GGA-PBEsol predicts that Sr2LiNa3O4 (Cm, no. 8) has an average distance between Na and its 7 nearest neighbours of 2.508 Å and an average distance between Li and its 7 nearest neighbours of 2.496 Å.